DFT results

At the ωB97M-V//r²SCAN+rVV10 level, the reaction O-H* + BuCHCH2 → O-(BuCHCH2·H)* (BuCHCH2 = 1-hexene) on amorphous SiO2 with a methylated surface, used as a model of SiOCH, having 2.8 Si-CH3 and 1.4 OH per square nanometer (1.45 nm² cell) (remark: not checked against measurements; one patch of a glass that a learned potential made; the slab may have a lower form) shows an E(adsorbed products) − E(separated reactants) of -1.18 eV.
At the transition-state theory on optB88-vdW//r²SCAN+rVV10 level, the reaction HfCp(NMe2)3 → C11H22HfN3* + H* (by C-H scission; HfCp(NMe2)3 = (cyclopentadienyl)tris(dimethylamido)hafnium) at a full inhibitor layer of iodoethane (bound by EtI → C2H4* + I* + ½ H2; 2.7 per nm²), less one molecule per cell, on clean (110) facet of W (1.48 nm² cell, gas at 10 Pa) (remark: not checked against measurements; an unconfirmed saddle; assumes that the H is carried off; the inhibitors move aside, over an unknown barrier; the reference layer relaxed to a lower form; with estimated vibrations) shows a log₁₀ of the net reaction rate per surface site (s⁻¹) at 150 °C, side reactions ignored of -0.6, a log₁₀ of the net reaction rate per surface site (s⁻¹) at 250 °C, side reactions ignored of -1.8 and a log₁₀ of the net reaction rate per surface site (s⁻¹) at 350 °C, side reactions ignored of -2.7.
According to ωB97M-V/SMD//B3LYP-D4, transition state 2 of the Si(OH)3-OSi(OH)3 + OH⁻ reaction in aqueous solution (Si–O scission, cluster model of SiO2) (6 further explicit waters, etchant at 1 mol/L, associative path; at this point: 2 H transfers) has a WBI(Si–O_leaving) of 0.66, an IAO charge on the central Si atom of 1.86 e and a partial charge on the leaving oxygen from intrinsic atomic orbital analysis of -1.03 e.
According to r²SCAN+rVV10, the ligand transfer F* + SiCl2(CH3)2 → Cl* + SiFCl(CH3)2, which hands Cl to a top Hf atom (originally bonded to 6 F) on HfF4(100) (1.52 nm² cell) (remark: this method missed its lab check on barriers) has an activation energy from the adsorbed state of 1.01 eV, a transition-state energy vs. reactants at infinite separation of 0.05 eV, an activation energy of the reverse reaction, measured from the adsorbed products of 0.99 eV and a max_(i<j) (Ej − Ei) along the reaction path, including desorption of 1.01 eV.
According to r²SCAN+rVV10, the reaction Hf-N-H* + TaCl5 → Hf-N-TaCl4* + HCl (next cycle's ligand exchange; following N-H* + HfCl4 → N-HfCl3* + HCl and then N-HfCl3* + NH3 → N-HfCl2(NH2)* + HCl and then N-HfCl2(NH2)* + NH3 → N-HfCl(NH2)2* + HCl and then N-HfCl(NH2)2* + NH3 → N-Hf(NH2)3* + HCl; the grafted Hf is bonded to one N and two NH2 of the surface) on β-Si3N4(0001) surface with 6.0 NH2/nm² and 6.0 NH/nm² (1.50 nm² cell) has a change in the transition-state energy on including ZPE, versus separated reactants of -0.07 eV and a change in the reaction energy on including ZPE, for separated reactants going to separated products of -0.16 eV.
At the RPBE//rev-vdW-DF2 level, NH2 adsorbed on the Ru(0001) surface with 1.3 preadsorbed EtCp ligands per nm² (1.59 nm² cell) (remark: the same calculation in rev-vdW-DF2 missed its lab check on clean surfaces) shows an E_f (vs. NH3(g), H2(g)) of -0.29 eV.
At the CCSD(T)//ωB97X-D3(BJ) level, gaseous LaCl3 (name: lanthanum trichloride) shows an ionisation energy (vertical) of 11.32 eV.
At the HSE06-D3(BJ)//r²SCAN+rVV10 level, the reaction GeCl2(g) + Cl* → GeCl3* (insertion in a surface bond) at a surface Si atom on Cl-terminated Si(111) (1.15 nm² cell) (remark: not checked against measurements) shows an activation energy from the adsorbed state of 1.50 eV, a relative energy of the TS (separated reactants = 0) of 1.11 eV, a reverse barrier of 0.81 eV and an overall energy barrier (largest rise from any state to a subsequent one) of 1.50 eV.
At the harmonic transition-state theory on optB88-vdW//rev-vdW-DF2 level, the reaction SiI3CH3* → CH3* + SiI3* on Si-terminated tetragonal WSi2(112) (remark: the same calculation in rev-vdW-DF2 missed its lab check on barriers; only an estimate, as no saddle converged) shows a log10 k_fwd (s⁻¹) at 200 °C of 0.0, a log10 k_fwd (s⁻¹) at 300 °C of 2.4, a log10 k_fwd (s⁻¹) at 400 °C of 4.1, a common logarithm of the rate constant of the back reaction in s⁻¹ per site, at 300 °C and unit coverages of -9.4 and a common logarithm of the reaction probability per molecule striking the surface from the gas at 300 °C of -7.6.
According to r²SCAN+rVV10, polar orthorhombic (Pca21) HfO2 with Ca on 3.12% of the cation sites and compensating vacancies on 1.56% of the O sites ((111) film at +3% biaxial strain, one quasi-random Hf31CaO63 cell, uniform polarization reversal through the tetragonal structure) (remark: the tetragonal structure is no minimum here, so the path may pass by others) has a transition-state cell volume normalised by the number of cation sites of 34.06 Å^3 and a calculated band gap (at the transition state) of 4.5 eV.
According to ωB97M-V//ωB97X-D3(BJ), gaseous GeCl (name: chlorogermylidyne radical) (remark: not checked against measurements) has an ionisation energy (vertical) of 7.43 eV, an adiabatic ionization potential of 7.31 eV, a vertical electron affinity of 1.05 eV, an adiabatic electron affinity Eea of 1.22 eV and an E(neutral) − E(anion) at the anion's equilibrium geometry of 1.36 eV.
According to PBE0-D3(BJ)/SMD//B3LYP-D4, the aqueous cleavage of the Ti-N bond of Ti(NH2)3-NHTi(NH2)3 (a cluster model of a nitrogen-rich nitride of Ti) by H2O2 (keeping its O-O bond) (3 further explicit waters, etchant at 1 mol/L, a path on which the metal first binds the new group) (remark: this method missed its lab check; another path, with a much lower barrier, may be taken instead; the metal has fewer neighbors than in many solids, so may react far more easily than its film; the metal may hold too few waters; ωB97M-V's barriers on metals are below measured ones; forms with a further bridge, which can be much lower, were left out) has a Δ‡G at 25 °C (greatest increase from the reactants or any preceding local minimum) of 42.1 kJ/mol and a decadic logarithm of the Eyring–Polanyi rate per bond in s⁻¹ at 25 °C with etchant at 1 mol dm⁻³ of 5.4.
According to RPBE, SiH4 adsorbed on bare NiAl(110) (coverage 1.08 per nm², intact) (remark: partly dissociated, with a bond stretched by over 18%) has a shortest bond from adsorbate Si to surface Ni of 2.34 angstrom.
According to HSE06 on r²SCAN geometries, an O vacancy (charge +1; the missing O was bonded to 2 In and 1 Ga; nearest metals In at 1.9 Å, In at 2.1 Å, Ga at 2.3 Å, In at 3.3 Å and In at 3.7 Å) in amorphous In-Ga-Zn-O (In:Ga:Zn = 3:1:2) (remark: not checked against measurements; a learned potential made the glass; it may ionize in a larger cell; this form is never the stable one in HSE06) has an In, Ga and H hyperfine-induced ESR width (SD of the full spectrum about its centre) of 211.1 mT, a standard deviation of the full EPR spectrum due to In, Ga and H hyperfine splittings excluding the largest-contributing nucleus of 108.7 mT and a normalized participation ratio of the spin density (~170-atom cell) of 0.054.
At the HISS level, interstitial Cl in amorphous InGaZnO4 (cooling rate of 270 × 10¹² K/s) (at a site where it rests at charge -1 as a chloride ion, with Cl bonded to Zn at 2.38 Å, Zn at 2.41 Å, In at 2.67 Å, Fermi level at the conduction band minimum, against ½Cl2) (remark: a learned potential made the glass; not checked against measurements; one site in one model; includes a lasting rearrangement of the glass) shows an energy required to form the defect in charge state -1 of -1.42 eV.
At the rev-vdW-DF2 level, the reaction of adsorbed Si2H6 with adsorbed Cl to form adsorbed SiH3SiH2 and adsorbed HCl on the Si-terminated (112) surface of MoSi2 in the tetragonal structure shows a Si-H separation at the saddle point for the dissociating bond of 1.79 angstrom, a H-Cl bond length in the transition state (forming bond) of 1.69 angstrom, a magnitude of the TS imaginary frequency with the slab atoms held fixed of 792 cm-1, a net Bader charge of the adsorbate at the transition state of -0.40 e and a zero-point energy contribution to the forward activation barrier of -0.10 eV.
According to RPBE, Si-site P at the coincidence heterointerface of CoSi2(111) (Si termination) with Ru(0001) (one solute atom per 0.86 nm², matched at 7:13 surface cells, rotated by 5.2°, Ru strained by 2% and 2%) (remark: the same calculation in r2SCAN missed its lab check; an idealized interface, with no sites tried inside the Ru; the conductor would break within itself first) has a Δ(2γ_int) per solute atom in the Rice-Wang model, solute on the CoSi2 fracture surface (negative = embrittling) of -0.44 eV.
According to PBEsol ΔSCF on r²SCAN+rVV10 geometries, an O atom (bonded to H and C) of intact adsorbed EtCOOH on bare Rh(111) (coverage 1.01 per nm²) (remark: not checked against measurements) has a core-level O 1s binding-energy shift (relative to O bonded to H and C in gaseous EtCOOH, after adding the adsorbate-free surface's work function) of -1.71 eV.
According to HSE06, Zr on Hf's site in monoclinic HfO2 (P21/c) (charge -1, spin 1/2, about C1 symmetry, nucleus: Hf with 7 O at 2.04 to 2.26 Å, 3.41 Å from the atom with the most spin) (remark: hardly checked against measurements for such a metal; the orbital term is left out, and may be large; the isotropic part lacks core polarization) has a ¹⁷⁷Hf Fermi contact hyperfine interaction of 6.93 MHz and a ¹⁷⁷Hf anisotropic hyperfine parameter b (A∥ = a + 2b) of 0.20 MHz.
According to PBEsol ΔSCF on r²SCAN+rVV10 geometries, a Cl atom (bonded to Nb; one of 5 alike) of intact adsorbed NbCl5 on non-crystalline Al2O3 carrying 7.2 OH per nm² of surface (coverage 0.90 per nm²) (remark: its lab check passed, but had no case like this; one small patch, and a learned potential made the glass; the surface is metastable, as it has a lower form) has a Cl 2p3/2 binding energy (referenced to the vacuum level of the adsorbate-free surface, calibrated to one measured line) of 204.01 eV.
At the CCSD(T)//ωB97X-D3(BJ) level, the CH3⁺ + CH3CHNCH(CH3)2 + 2e⁻ fragmentation channel of gas-phase NiPr2 under electron impact (parent molecule: diisopropylaminyl radical) (remark: not checked against measurements) shows a thermochemical onset at 0 K of 10.55 eV.
At the HSE06 level, a Si dangling bond (backed by two Ge and one O) with added CH3 near the interface of HfO2/SiO2 on Si0.75Ge0.25(001) strained to Si (0.4 Å into the Si0.75Ge0.25 from interface 4, the lower (001) face of Si0.75Ge0.25 against SiO2) (remark: one site in one model; the site was built around H, so may be tight; a lower structure may be missing; not checked against measurements) shows a passivation reaction energy (negative if exothermic) exchanging atoms with graphite and H2 molecules (Fermi level at mid-gap of Si0.75Ge0.25) of -2.35 eV and a passivation reaction energy (negative if exothermic) from CH4, releasing 1/2 H2 (Fermi level at mid-gap of Si0.75Ge0.25) of -0.97 eV.
At the rev-vdW-DF2 level, the reaction TiCpCl* → TiCl* + (Cp)* on Si-terminated C54-TiSi2(111) (remark: this method missed its lab check; the saddle is mainly another motion than the bond's breaking) shows a forward barrier Ea,fwd, referenced to the adsorbed reactant of 1.30 eV.
According to vdW-DF2, BuPO3H2 adsorbed on Mo(110), with half a layer of O in threefold hollows (2×1) (coverage 0.55 per nm², reacted: split into C4H10PO3 (on Mo) and H (on O), 1 O-H bond opened) (remark: not checked against measurements; other products may be lower) has a reactive adsorption energy E_ads vs. gas-phase adsorbate (more negative = stronger binding) of -2.11 eV.